Computed values

compound	space group	theory	calculated direct band gap [eV]	calculated band gap with SOC [eV]
HgMn$_3$O$_7$	#148	HSE06	2.95	2.91